Crystal  Symmetry  System  Theory  Remark  Result  observed
ZrS2I2  -  two-dimensional structure  DFT (LDA)  -  computed largest energy gap near the Fermi level 1.401 eV; computed electronic gap between occupied and empty levels 1.401 eV  -
SnSi2Ge3  P2_1  neutral antisite tin on the silicon sublattice (site 2 of 2), relative to the pure elements, supercell of 24 atoms  DFT-HSE06  doubtful: it includes the strain energy of another functional's geometry  E_form 0.24 eV  -
CaAuGa  -  (100) film, about 8 Å thick (on the ordered crystal's own axes), with Sr for the outermost Ca  OFR2  -  electron work function 2.48 eV  -
A-type lanthanum sesquioxide  -  silicon on the oxygen site (6-fold site), 5.56% Si doping  EV93  -  computed largest energy gap near the Fermi level 1.226 eV; computed electronic gap between occupied and empty levels 0.000 eV  undoped La2O3 (P-3m1): band gap = 6.0 eV
dehydroxylated pyrophyllite (Al2Si4O11)  P-1  two-dimensional structure, thickness 1 layer  HSE06+D3  -  ionisation energy 8.14 eV  -
Mg3Ir2PtIn3  P-62m  (10-10) surface, 6.6 Å film  DFT-PBEsol  -  electron work function 4.30 eV  -
Ga3AlN2P2  Amm2  Hg substituting for Al, 1 in 4  DFT-HSE06  doubtful: the k-mesh, or the interpolation on it, may be too coarse  M_tot per cell 0.000 Bohr magnetons; largest atomic spin magnetic moment 0.000 Bohr magnetons  -
Ca4AuSnN2(110) surface  Amm2  7.1 Å thick  DFT-HSE06  -  DOS near E_F (about ±0.2 eV) 0.357 states/eV per atom  -
Y2PtZn5  P2_1/m  gallium on the zinc site (9-fold site), substituted fraction x = 1/20  DFT-PBEsol  -  substitutional energy -0.45 eV  -
ordered Ge0.5Si0.5O2(010) surface  Cmmm  6.1 Å thick  GW (G₀W₀@r²SCAN)  -  computed electronic band gap 6.15 eV  -
CrRh2Ni5  Pbam  -  DFT-PBEsol  -  DOS near E_F (about ±0.4 eV) 1.492 states/eV per atom  -
NbCo2Ni  R-3m  -  SevenNet-l3i5 (machine-learned potential)  without LO-TO splitting  highest-frequency Γ mode without LO–TO splitting 258 cm-1  -